Computed values

r2SCAN run on monoclinic hafnium(IV) oxide, Zr-F pair (Zr_Hf–F_O), charge +1, on the O site with 3 Hf at 2.04 to 2.14 Å, atom: Hf with 6 O at 2.04 to 2.22 Å and 1 F at 2.18 Å, 2.2 Å from the defect finished: Hf Bader charge q (ground state) = 2.67 e, change in Hf Bader charge relative to the perfect crystal = 0.02 e